According to r2SCAN, LaInPO (space group R-3m) has a mean Bader charge (La) of 2.00 e, a mean Bader charge (In) of 0.67 e, a mean Bader charge (P) of -1.30 e and a mean Bader charge (O) of -1.37 e.
According to r2SCAN+rVV10, Fr3Sb (space group P63/mmc) has a mean Bader charge (Fr) of 0.60 e and a mean Bader charge (Sb) of -1.81 e.
At the r2SCAN level, CrB-type ThCo shows a mean Bader charge (Th) of 1.17 e and a mean Bader charge (Co) of -1.17 e.
According to r2SCAN, Cs6Au5H (cesium gold hydride) (space group C2/m) has a mean Bader charge (Cs) of 0.79 e, a mean Bader charge (Au) of -0.79 e and a mean Bader charge (H) of -0.78 e.